Simulation summary

formula & symmetry & case & theory & remark & surface energy per unit area [J/m2] & experimental value \\
\hline
TiMo(100) & Cmmm & 10.9 Å thin film & SCAN & doubtful: it includes the strain energy of another functional's geometry & 2.66 & - \\
beta-Mg2Si(111) & - & 18.3 Å thin film & DFT (PBEsol) & - & 0.67 & - \\
rock salt YbTe(001) & - & 12.5 Å thin film & DFT (PBEsol) & - & 0.45 & - \\
fcc Au(111) & - & 12.0 Å thin film & DFT (PBE) & - & 0.68 & Au (fcc, Fm-3m): mean surface energy 1.4 J/m² \\
Sr2TiSnO6(100) & P4/mbm & 11.3 Å thin film & DFT (r2SCAN) & - & 1.23 & - \\
Al4P3As(11-20) & R3m & 9.8 Å thin film & MACE-MPA-0 (machine-learned potential) & - & 0.79 & - \\
VW3Ge2Si6(100) & C2/m & 11.8 Å thin film & DFT (r2SCAN) & - & 2.21 & - \\
Co2GeSi(100) & P21 & 9.1 Å thin film & DFT-LDA & doubtful: it includes the strain energy of another functional's geometry & 1.93 & - \\
GeSi2C2Sn(11-20) & P3m1 & 7.1 Å thin film & PBE+D3 & - & 1.04 & - \\
MgZnO2(11-20) & P3m1 & 6.6 Å thin film & rigid-ion Morse (force field) & - & 1.27 & - \\
Nb2AsP & Pc & (010) surface, 4.8 Å film & DFT (PBE) & doubtful: it includes the strain energy of another functional's geometry & 1.60 & - \\
hexagonal ZnSe(11-20) & - & 4.0 Å thin film & PET-MAD-S 1.6+D3(BJ) (machine-learned potential) & - & 0.48 & ZnSe (F-43m): surface energy 0.6 J/m² ((110) face, fracture energy, fracture experiments) \\
In2GaP2As & Imm2 & (010) surface, 18.3 Å film & DFT (r2SCAN) & doubtful: it includes the strain energy of another functional's geometry & 0.76 & - \\
WMo5(100) & P2/m & 8.1 Å thin film & DFT-LDA & doubtful: it includes the strain energy of another functional's geometry & 3.70 & - \\
Pb7S6Se(110) & C2/m & 8.3 Å thin film & PET-OMAD-S (machine-learned potential) & - & 0.42 & - \\
rhombohedral Bi(11-20) & - & 6.9 Å thin film & DFT (PBEsol) & - & 0.52 & Bi (phase not stated): mean surface energy 0.5 J/m² (513 K) \\
TiSnS4 & Imma & (110) surface, 5.0 Å film & PET-OMAD-S (machine-learned potential) & - & 0.35 & - \\
CuBS2(110) & I-42d & 5.3 Å thin film & DFT (PBE) & - & 0.25 & - \\
CrGeTe2(001) & Pnnm & 6.1 Å thin film & DFT (PBE) & - & 0.46 & - \\
Bi2O2Se(101) & I4/mmm & 11.1 Å thin film & PW91 & doubtful: it includes the strain energy of another functional's geometry & 0.56 & - \\
pilsenite (Bi4Te3) & R-3m & (11-20) surface, 11.1 Å film & PBE+D3(BJ) & doubtful: it includes the strain energy of another functional's geometry & 0.64 & - \\
rock salt ZrN(001) & Fm-3m & 6.8 Å thin film & r2SCAN+rVV10 & doubtful: it includes the strain energy of another functional's geometry & 1.84 & - \\
cubic Li2S(110) & - & 8.1 Å thin film & DFT (r2SCAN) & - & 0.60 & - \\
Mg3P2 & Pn-3m & (111) surface, 7.0 Å film & DFT (PBE) & - & 0.41 & - \\
ZrSi2-type HfSi2(001) & - & 3.6 Å thin film & DFT (PBE) & doubtful: it includes the strain energy of another functional's geometry & 1.64 & - \\
HfZrO4(010) & Pc & 15.9 Å thin film & MACE-MPA-0 (machine-learned potential) & - & 0.98 & - \\
NiAs-type IrSn & P63/mmc & (10-10) surface, 3.5 Å film & DFT (r2SCAN) & doubtful: it includes the strain energy of another functional's geometry & 1.49 & - \\
Hg2SeTe(11-20) & P3m1 & 8.9 Å thin film & DFT-LDA & - & 0.21 & - \\
chalcopyrite AgInS2 & I-42d & (110) surface, 8.2 Å film & DFT (PBEsol) & - & 0.41 & - \\
FeSi-type RuGe(001) & - & 9.7 Å thin film & DFT (PBEsol) & - & 1.92 & - \\
TaCo3(0001) & R-3m & 4.1 Å thin film & DFT (PBEsol) & - & 2.85 & - \\
Mo3CrN4 & P-3m1 & (10-10) surface, 4.9 Å film & DFT (PBEsol) & doubtful & 1.82 & - \\